Computed values

* aqueous reaction H2O + Ge(OH)(OGeOH) → Ge(OH)2 + Ge(OH)2, non-ionized species at 1 mol·L⁻¹ in pure water, solvent not modeled explicitly: ωB97M-V/C-PCM//B3LYP-D4 (remark: checked against only a few measurements) reaction Gibbs energy ΔrG at 25 °C 0.8 kJ/mol
* H₃PO₄ + Ge(OH)(OGeOH) → P(O)(OH)₂(OGeOH) + Ge(OH)₂ (in water), non-ionized species at 1 mol·L⁻¹ in pure water, solvent not modeled explicitly: ωB97M-V/C-PCM//B3LYP-D4 (remark: checked against only a few measurements) reaction Gibbs energy ΔrG at 25 °C -5.0 kJ/mol
* solution-phase reaction SiF₃(N(SiH₃)₂) + CH₃COOH = SiF₃(OC(O)(CH₃)) + SiH₃(NHSiH₃) (as written, in water), non-ionized species at 1 mol·L⁻¹ in pure water, solvent not modeled explicitly: ωB97M-V/SMD//B3LYP-D4 (remark: checked against only a few measurements) reaction Gibbs energy ΔrG at 25 °C 1.6 kJ/mol, ΔE_rxn (electronic) 6.4 kJ/mol
* H₂O₂ + Si(OH)₃(OGeF₃) → GeF₃(OOH) + Si(OH)₄ (in water), non-ionized species at 1 mol·L⁻¹ in pure water, solvent not modeled explicitly: DLPNO-CCSD(T)/CBS//B3LYP-D4 plus ωB97M-V/SMD solvation (remark: checked against only a few measurements) reaction Gibbs energy ΔrG at 25 °C 25.0 kJ/mol
* SiF(SiH₃)₃ + HOCl → HCl + SiF(SiH₃)₂(OSiH₃) (in water), non-ionized species at 1 mol·L⁻¹ in pure water, solvent not modeled explicitly: ωB97M-V/C-PCM//B3LYP-D4 (remark: checked against only a few measurements) reaction Gibbs energy ΔrG at 25 °C -438.0 kJ/mol
* the aqueous reaction HOOCCOOH + Mo(O)2(OH)(OMo(O)2(OH)) → Mo(O)2(OH)(OC(O)(C(O)(OH))) + Mo(O)2(OH)2, undissociated molecules at 1 mol/L in pure water, no explicit solvent: ωB97M-V/SMD//B3LYP-D4 (remark: checked against only a few measurements) reaction Gibbs energy ΔrG at 25 °C 28.1 kJ/mol, ΔE_rxn (electronic) 31.2 kJ/mol
* NH₂OH + SiH(SiH₃)(OSiH₃)₂ → SiH(ONH₂)(OSiH₃)₂ + SiH₄ (in water), non-ionized species at 1 mol·L⁻¹ in pure water, solvent not modeled explicitly: ωB97M-V/C-PCM//B3LYP-D4 (remark: checked against only a few measurements) reaction Gibbs energy ΔrG at 25 °C -121.6 kJ/mol
* H₂O + Ge(GeH₃)₂(OGeH₃)₂ → GeH₄ + Ge(OH)(GeH₃)(OGeH₃)₂ (in water), non-ionized species at 1 mol·L⁻¹ in pure water, solvent not modeled explicitly: PBE0-D3(BJ)/SMD//B3LYP-D4 (remark: checked against only a few measurements) reaction Gibbs energy ΔrG at 25 °C -13.8 kJ/mol
* solution-phase reaction Si(OH)₃(N(SiH₃)₂) + CH₃COOH = Si(OH)₃(OC(O)(CH₃)) + SiH₃(NHSiH₃) (as written, in water), non-ionized species at 1 mol·L⁻¹ in pure water, solvent not modeled explicitly: DLPNO-CCSD(T)/CBS//B3LYP-D4 plus ωB97M-V/SMD solvation (remark: checked against only a few measurements) reaction Gibbs energy ΔrG at 25 °C -16.8 kJ/mol
* S(O)₂(OH)(OOH) + GeH₃(GeH₃) → H₂SO₄ + GeH₂(OH)(GeH₃) (in water), non-ionized species at 1 mol·L⁻¹ in pure water, solvent not modeled explicitly: ωB97M-V/SMD//B3LYP-D4 (remark: checked against only a few measurements) reaction Gibbs energy ΔrG at 25 °C -375.6 kJ/mol, ΔE_rxn (electronic) -381.7 kJ/mol
* aqueous reaction B(NH2)2(NHB(OH)(NH2)) + H3PO4 → B(NH2)3 + P(O)(OH)2(OB(OH)(NH2)), non-ionized species at 1 mol·L⁻¹ in pure water, solvent not modeled explicitly: ωB97M-V/SMD//B3LYP-D4 (remark: checked against only a few measurements) reaction Gibbs energy ΔrG at 25 °C -27.1 kJ/mol, ΔE_rxn (electronic) -27.1 kJ/mol
* the aqueous reaction SiF3(N(CH3)2) + HF → CH3(NHCH3) + SiF4, undissociated molecules at 1 mol/L in pure water, no explicit solvent: LC-ωPBE-D3(BJ)/SMD//B3LYP-D4 (remark: checked against only a few measurements; the continuum hydrates HF too weakly) reaction Gibbs energy ΔrG at 25 °C -52.9 kJ/mol
* HF + Se(GeH₃)(GeH₂OH) → SeH(GeH₃) + GeH₂F(OH) (in water), non-ionized species at 1 mol·L⁻¹ in pure water, solvent not modeled explicitly: DLPNO-CCSD(T)/CBS//B3LYP-D4 plus ωB97M-V/SMD solvation (remark: checked against only a few measurements; the continuum hydrates HF too weakly) reaction Gibbs energy ΔrG at 25 °C -7.2 kJ/mol
* reaction H₃PO₄ + Cd(OH)(TeH)(H₂O)₂ → P(O)(OH)₂(OCd(OH)(H₂O)₂) + TeH₂ in aqueous solution, non-ionized species at 1 mol·L⁻¹ in pure water, solvent not modeled explicitly: PBE0-D3(BJ)/SMD//B3LYP-D4 (remark: checked against only a few measurements) reaction Gibbs energy ΔrG at 25 °C 29.1 kJ/mol
* the aqueous reaction SiH2(CH3)2 + HF → SiHF(CH3)2 + H2, undissociated molecules at 1 mol/L in pure water, no explicit solvent: DLPNO-CCSD(T)/CBS//B3LYP-D4 plus ωB97M-V/SMD solvation (remark: checked against only a few measurements; the continuum hydrates HF too weakly) reaction Gibbs energy ΔrG at 25 °C -111.3 kJ/mol
* H₂O₂ + SiF₂(OH)(GeH₃) → H₂O + SiF₂(OH)(OGeH₃) (in water), non-ionized species at 1 mol·L⁻¹ in pure water, solvent not modeled explicitly: r²SCAN-D4/SMD//B3LYP-D4 (remark: checked against only a few measurements) reaction Gibbs energy ΔrG at 25 °C -465.3 kJ/mol
* H₂O + GeF₂(OH)(OSiH₃) → SiH₃(OH) + GeF₂(OH)₂ (in water), non-ionized species at 1 mol·L⁻¹ in pure water, solvent not modeled explicitly: LC-ωPBE-D3(BJ)/SMD//B3LYP-D4 (remark: checked against only a few measurements) reaction Gibbs energy ΔrG at 25 °C -4.9 kJ/mol
* reaction H₃PO₄ + Si(OH)₂(OSiH₃)(CH₂CH₂CF₃) → Si(OH)₂(CH₂CH₂CF₃)(OP(O)(OH)₂) + SiH₃(OH) in aqueous solution, non-ionized species at 1 mol·L⁻¹ in pure water, solvent not modeled explicitly: ωB97M-V/SMD//B3LYP-D4 (remark: checked against only a few measurements) reaction Gibbs energy ΔrG at 25 °C 10.8 kJ/mol, ΔE_rxn (electronic) 2.1 kJ/mol
* the aqueous reaction H3PO4 + Ge(OH)2(GeH3)(OGeH3) → P(O)(OH)2(OGe(OH)2(GeH3)) + GeH3(OH), undissociated molecules at 1 mol/L in pure water, no explicit solvent: LC-ωPBE-D3(BJ)/SMD//B3LYP-D4 (remark: checked against only a few measurements) reaction Gibbs energy ΔrG at 25 °C -11.0 kJ/mol
* H₂O + SiF₃(CH₂OH) → CH₃OH + SiF₃(OH) (in water), non-ionized species at 1 mol·L⁻¹ in pure water, solvent not modeled explicitly: ωB97M-V/C-PCM//B3LYP-D4 (remark: checked against only a few measurements) reaction Gibbs energy ΔrG at 25 °C -116.5 kJ/mol
* HOCl + GeH(SiH₃)₃ → HCl + GeH(SiH₃)₂(OSiH₃) (in water), non-ionized species at 1 mol·L⁻¹ in pure water, solvent not modeled explicitly: LC-ωPBE-D3(BJ)/SMD//B3LYP-D4 (remark: checked against only a few measurements) reaction Gibbs energy ΔrG at 25 °C -322.8 kJ/mol
* H₃PO₄ + Se(GeH₃)(GeH₂OH) → P(O)(OH)₂(OGeH₂OH) + SeH(GeH₃) (in water), non-ionized species at 1 mol·L⁻¹ in pure water, solvent not modeled explicitly: ωB97M-V/C-PCM//B3LYP-D4 (remark: checked against only a few measurements) reaction Gibbs energy ΔrG at 25 °C 12.7 kJ/mol
* Br₂ + Se(GeH₃)(GeH₂OH) → SeBr(GeH₃) + GeH₂Br(OH) (in water), non-ionized species at 1 mol·L⁻¹ in pure water, solvent not modeled explicitly: LC-ωPBE-D3(BJ)/SMD//B3LYP-D4 (remark: checked against only a few measurements) reaction Gibbs energy ΔrG at 25 °C -98.5 kJ/mol
* HF + Si(OH)(GeH₃)₃ → SiF(GeH₃)₃ + H₂O (in water), non-ionized species at 1 mol·L⁻¹ in pure water, solvent not modeled explicitly: PBE0-D3(BJ)/SMD//B3LYP-D4 (remark: checked against only a few measurements; the continuum hydrates HF too weakly) reaction Gibbs energy ΔrG at 25 °C -29.2 kJ/mol